Computed values

Compound  Case  Theory  Remark  Minimum Bi-Mo distance from the solute [Å]  QTAIM charge of the Bi solute [e]  Volume of the Voronoi polyhedron around the Bi solute [Å³]
Bi at the coincidence-site interface joining Mo(110) to TiN(001)  most stable site, solute coverage 1 atom per 0.84 nm², 12:10 coincidence cell, 26.2° rotation, TiN strained -1.9% and -4.1%  r2SCAN  an idealized interface, with no sites tried inside the TiN  2.78  -0.25  19.3